When the (11-20) face of hexagonal CsCd(NO3)Br2 [P6_3/mmc] is calculated with r2SCAN+rVV10, the semilocal electron affinity χ = E_vac − EC is 3.20 eV and the semilocal ionization energy is 7.01 eV.

We ran the study of adsorption in HSE06+D4 (starting from r2SCAN+rVV10's structures) on the (001) face of monoclinic LaBi3O4Br4 [C2/m] (slab: large) and found that its energy of adsorption of CO from the D4-corrected HSE06 hybrid functional is -0.34 eV.

We ran r2SCAN on the (130) face of orthorhombic Mn3B [Cmcm] (remark: on (130), next to Mn) and found that its activation barrier Ea for H2O(ads) dissociation calculated with the r2SCAN functional is 0.52 eV, its transition-state energy ETS for dissociative adsorption of H2O (r²SCAN) is -0.082 eV and its final-state energy for H2O dissociation onto adjacent sites (r2SCAN) is -1.78 eV.

When triclinic AgZn3InS5 [P1] is calculated with r2SCAN+rVV10, the K0 is 73 GPa.

When Cd3BeTe4 [P-43m] is calculated with r2SCAN with spin-orbit coupling, the valley splitting at the valence band maximum (r2SCAN) is 0.000 meV.

We ran r2SCAN on Ru5Rh4 [I4/mmm] and found that its shear elastic modulus is 196 GPa and its Young's modulus is 486 GPa.

We ran r2SCAN+rVV10 on tetragonal Hf2GaSb3 [P-4m2] (wavelength: 633, thickness: 10) and found that its b* color value (+ yellow, − blue) is -5, its CIELAB chroma is 6, its solar absorption efficiency of a flat surface is 50 %, its light transmittance τv of a layer of thickness 10 nm under daylight illumination is 28 %, its width of the hyperbolic energy window is 0.00 eV and its 633 nm reflectivity contrast between light polarizations is 4 points.

We ran HSE06 on trigonal ordered Mg0.5Cd0.5Te [P3m1] and found that its calculated direct band gap is 2.22 eV and its calculated E_gap with SO coupling is 1.93 eV.